Computed values

GGA-PBEsol gives layered hexagonal (held flat) AlN with Fe on 16.7% of the cation sites (stress-free, one quasi-random Al40Fe8N48 cell) (remark: not checked against measurements; an electronic state is unsure) a lattice constant a of 3.328 Å and a lattice constant c of 4.109 Å.
HSE predicts that HfO2:(Ba,Ta) in the polar Pca2₁ phase, on 6.25% and 12.5% of cation sites respectively (stress-free, one quasi-random Hf26Ta4Ba2O64 cell) (remark: not checked against measurements) has a lattice constant a of 5.292 Å, a lattice constant b of 5.077 Å and a lattice constant c of 5.091 Å.
GGA-PBEsol gives perovskite SrTiO3:Nd,Al (6 Nd_Sr + 6 Al_Ti per 8 f.u.) (one quasi-random cell, stress-free, space group Amm2, pseudocubic axes a ≤ b ≤ c) (remark: not checked against measurements) a lattice constant a of 3.770 Å, a lattice constant b of 3.791 Å, a lattice constant c of 3.791 Å, a volume per formula unit of 54.18 Å³, a mean bond angle at the anions that join octahedra of 163.8 degrees and a largest deviation of a cell angle from 90° of 0.5 degrees.
r²SCAN gives Y-doped layered hexagonal AlN (33.3% of cation sites, layers held flat) (clamped to the wurtzite phase's (0001) plane at -2% biaxial strain, one quasi-random Al32Y16N48 cell) (remark: not checked against measurements) a lattice constant a of 3.283 Å and a lattice constant c of 5.251 Å.
DFT-LDA gives layered hexagonal phase of AlN with hafnium on 6.25% of the cation sites and a compensating cation-vacancy concentration of 2.08% of those sites, constrained to stay flat (clamped to the wurtzite phase's (0001) plane at +1% biaxial strain, one quasi-random Al44Hf3N48 cell) (remark: not checked against measurements) a lattice constant a of 3.154 Å and a lattice constant c of 4.376 Å.
DFT-LDA gives rutile TiO2 with 2 Al for Ti and 1 O vacancy in 8 formula units (lowest arrangement found, (110) film strained 50% of the way to the lattice of MoO2, space group Cm, the ideal rutile cell's axes a ≤ b) (remark: not checked against measurements; the film keeps a shear from its dopants' order) a lattice constant a of 4.595 Å, a lattice constant b of 4.595 Å and a lattice constant c of 2.843 Å.
DFT-LDA predicts that polar orthorhombic (Pca21) HfO2 with Sn on 6.25% of the cation sites ((001) film at 0% biaxial strain, one quasi-random Hf30Sn2O64 cell) (remark: not checked against measurements) has a lattice constant a of 5.186 Å, a lattice constant b of 4.977 Å and a lattice constant c of 5.001 Å.
r2SCAN+rVV10 gives ZB AlN containing 4.17% indium and 4.17% lanthanum (cation basis) (stress-free, one quasi-random Al44In2La2N48 cell) (remark: not checked against measurements) a lattice constant a of 4.439 Å.
r²SCAN gives flat-held layered hexagonal Al0.75Sc0.25N containing As substituents on 2.08% of anion sites (stress-free, one quasi-random Al36Sc12N47As cell) (remark: not checked against measurements) a lattice constant a of 3.408 Å and a lattice constant c of 4.323 Å.
r2SCAN+rVV10 gives rocksalt Al0.67Sc0.33N co-doped with 8.33% Ti on the cation sublattice and 8.33% C on the anion sublattice (stress-free, one quasi-random Al28Sc16Ti4C4N44 cell) (remark: not checked against measurements) a lattice constant a of 4.243 Å.
r2SCAN+rVV10 predicts that a perovskite SrZrO3 supercell of 8 formula units with 1 Sr replaced by La and another 1 by Li (lowest arrangement found, stress-free, space group Pm, pseudocubic axes a ≤ b ≤ c) (remark: not checked against measurements) has a lattice constant a of 4.079 Å, a lattice constant b of 4.087 Å, a lattice constant c of 4.089 Å, a volume per formula unit of 68.16 Å³, a mean bond angle at the anions that join octahedra of 153.2 degrees and a largest deviation of a cell angle from 90° of 0.8 degrees.
DFT-LDA gives (B, H) co-doped anatase TiO2 (1 B_Ti + 1 H_i in 16 f.u.) (lowest arrangement found, stress-free, space group P1, the ideal anatase cell's axes a ≤ b) (remark: not checked against measurements) a lattice constant a of 3.734 Å, a lattice constant b of 3.744 Å, a lattice constant c of 9.456 Å, a volume per formula unit of 33.04 Å³ and a largest deviation of a cell angle from 90° of 0.8 degrees.
GGA-PBEsol predicts that layered hexagonal AlN co-doped with 12.5 cat% Li and 25 cat% Si, held flat (stress-free, one quasi-random Al30Si12Li6N48 cell) (remark: not checked against measurements) has a lattice constant a of 3.298 Å and a lattice constant c of 4.058 Å.
DFT-LDA predicts that layered hexagonal AlN co-doped with 4.17 cat% Li and 4.17 cat% Ta, held flat (stress-free, one quasi-random Al44Li2Ta2N48 cell) (remark: not checked against measurements) has a lattice constant a of 3.293 Å and a lattice constant c of 4.130 Å.
GGA-PBEsol predicts that perovskite SrHfO3 with 1 substitutional In_Hf and 1 interstitial H in 8 formula units (lowest arrangement found, stress-free, space group P1, pseudocubic axes a ≤ b ≤ c) (remark: not checked against measurements) has a lattice constant a of 4.070 Å, a lattice constant b of 4.086 Å, a lattice constant c of 4.096 Å, a volume per formula unit of 68.13 Å³, a mean bond angle at the anions that join octahedra of 155.2 degrees and a largest deviation of a cell angle from 90° of 0.7 degrees.
GGA-PBEsol gives ZB AlN containing 12.5% strontium and 12.5% hafnium (cation basis) (stress-free, one quasi-random Al36Sr6Hf6N48 cell) (remark: not checked against measurements) a lattice constant a of 4.579 Å.